HSEsol run on Mg16Sn8Ge8AsN31 in P1 finished: ΔH_f = -0.54 eV per atom
r²SCAN+U run on gallium chromium oxide Ga3CrO6 in P2_1/m finished: ΔH_f = -2.23 eV per atom
DFT (r2SCAN) run on D022 tantalum trialuminide finished: ΔH_f = -0.37 eV per atom; vs lab value: formation enthalpy -26.1 kcal/mol, or -0.283 eV/atom (298 K)
DFT (r2SCAN) run on NiSi in P63/mmc, no spin finished: ΔH_f = -0.38 eV per atom; vs lab value: NiSi (Pnma): formation enthalpy -89.9 kJ/mol (298 K)
r²SCAN+U run on lithium iron aluminum oxide Li2FeAlO4 in Pc finished: ΔH_f = -2.46 eV per atom
r²SCAN+rVV10 run on GdAs31Te16Se32 in Cm finished: ΔH_f = -0.15 eV per atom
r²SCAN+rVV10 run on lithium zinc tin sulfide Li2ZnSnS4 in I-4 finished: ΔH_f = -1.05 eV per atom
DFT (r2SCAN) run on sodium ytterbium tantalum carbide NaYb2Ta7C8 in P-3m1, spin-unpolarized finished: ΔH_f = -0.56 eV per atom
r²SCAN+rVV10 run on B4ON3F in Pnma finished: ΔH_f = -1.84 eV per atom
HSE06+D3 run on LuYMg2O4F2 in R3m finished: ΔH_f = -3.49 eV per atom
DFT (r2SCAN) run on Ca3Cu4Zn4 in I-43m finished: ΔH_f = -0.20 eV per atom
DFT (r2SCAN) run on nickel tungsten sulfide NiW4S8 in R3m finished: ΔH_f = -0.78 eV per atom
r²SCAN+U+rVV10 run on zinc vanadium oxide Zn2V3O8 in P4_332 finished: ΔH_f = -2.23 eV per atom
r²SCAN-L run on Ru2NbGe in I4/mmm finished: ΔH_f = -0.32 eV per atom
DFT (r2SCAN) run on zirconium antimonide Zr3Sb in P4_2/n finished: ΔH_f = -0.56 eV per atom
DFT (r2SCAN) run on yttrium scandium hafnium germanide Y2ScHf2Ge4 in P2_1/c finished: ΔH_f = -0.93 eV per atom